Calculated properties

| Crystal | System | Method | Remark | Result |
|---|---|---|---|---|
| clean Cu(110) | reaction [C5H14NSi]* + HfCl4 → Cl* + [C5H14NSi]HfCl3* at a full inhibitor layer of (dimethylamino)trimethylsilane (bound by SiMe3(NMe2) → SiC5H14N* + ½ H2; 1.9 per nm²), 10 Pa gas pressure, 1.08 nm² cell | transition-state theory on optB88-vdW//r²SCAN+rVV10 | not checked against measurements; from a constrained structure, not a true saddle; the product can fall back, so it assumes a further step that takes 1 s; the top may be a constrained point on the way into the layer; with estimated vibrations | base-10 logarithm of the per-site net rate in s⁻¹ at 150 °C, assuming no competing reactions -0.4; base-10 logarithm of the per-site net rate in s⁻¹ at 250 °C, assuming no competing reactions -2.7; base-10 logarithm of the per-site net rate in s⁻¹ at 350 °C, assuming no competing reactions -4.2 |
| amorphous TiO2 at a coverage of 4.1 OH/nm² after conversion of one O-H* site to O-Mo(NᵗBu)₂(NMe₂)* by Mo(NᵗBu)₂(NMe₂)₂ with release of HNMe₂ | reaction Mo(NtBu)2(NMe2)* + H2 → MoH(NtBu)(NHtBu)(NMe2)* (with further changes of bonds), 10 Pa gas pressure, 1.46 nm² cell | transition-state theory on rev-vdW-DF2//r²SCAN+rVV10 | not checked against measurements; one patch of a glass that a learned potential made; other bonds change too; the precursor's own reaction is doubtful; the product can fall back, so it assumes a further step that takes 1 s; with estimated vibrations | base-10 logarithm of the per-site net rate in s⁻¹ at 150 °C, assuming no competing reactions -4.8; base-10 logarithm of the per-site net rate in s⁻¹ at 250 °C, assuming no competing reactions -4.8; base-10 logarithm of the per-site net rate in s⁻¹ at 350 °C, assuming no competing reactions -5.9; base-10 logarithm of the per-site net rate in s⁻¹ at 450 °C, assuming no competing reactions -6.7 |
| bare TaN(100) (cubic, distorted) | reaction HfCp(NMe2)3 → Hf(C5H5)(NMe2)2* + NMe2* (HfCp(NMe2)3 = (cyclopentadienyl)tris(dimethylamido)hafnium), 10 Pa gas pressure, 1.54 nm² cell | transition-state theory on r²SCAN+rVV10 | this method missed its lab check on sticking probabilities; a structure isn't fully relaxed; includes a rearrangement of the surface; the ideal slab's distortion is peculiar to this cell | base-10 logarithm of the per-site net rate in s⁻¹ at 150 °C, assuming no competing reactions 4.1; base-10 logarithm of the per-site net rate in s⁻¹ at 250 °C, assuming no competing reactions 4.1; base-10 logarithm of the per-site net rate in s⁻¹ at 350 °C, assuming no competing reactions 3.9; base-10 logarithm of the per-site net rate in s⁻¹ at 450 °C, assuming no competing reactions 3.7 |
| bare Si0.5Ge0.5(100), with buckled dimers (p(2×2)) | reaction Si3H8 → SiH(SiH3)2* + H*, 1.22 nm² cell, gas at 10 Pa | transition-state theory on HSE06-D3(BJ)//r²SCAN+rVV10 | r2SCAN+rVV10 missed its lab check on sticking probabilities; a lower path may exist; one random arrangement of the alloy | base-10 logarithm of the per-site net rate in s⁻¹ at 150 °C, assuming no competing reactions 4.4; base-10 logarithm of the per-site net rate in s⁻¹ at 250 °C, assuming no competing reactions 4.4; base-10 logarithm of the per-site net rate in s⁻¹ at 350 °C, assuming no competing reactions 4.1; base-10 logarithm of the per-site net rate in s⁻¹ at 450 °C, assuming no competing reactions 3.6 |